Computed values

Compound	System	Method	Remark	Mean bond length of F bound to 1 cation (at the polarization's positive face) [Å]	Mean Bader charge of F bound to 1 cation (at the polarization's positive face) [e]	Mean bond distance from O to its 2 nearest-neighbor cations at the surface the polarization points toward [angstrom]	Average Bader charge of O_2c on the P+ surface [e]	Mean bond distance from O to its 3 nearest-neighbor cations at the surface the polarization points toward [angstrom]	Average Bader charge of O_3c on the P+ surface [e]
unsupported (111) nanosheet comprising 5 cationic layers of orthorhombic Pca21-Hf0.5Zr0.5O2	spontaneous polarization along c, Hf and Zr on alternating atomic planes, positive surface decorated with F⁻ and negative surface with H⁺, each at 1 per 45 Å²	r2SCAN+rVV10	not checked against measurements	1.98	-0.75	2.00	-1.24	2.17	-1.33